COSe [R3m] / SevenNet-l3i5+D3(BJ) (machine-learned potential) / volume per atom: 27 Å³/atom
Ag2HfS2Se [C2/m], -1% uniaxial strain parallel to [010] / PET-OMat-S (machine-learned potential) / volume per atom: 24 Å³/atom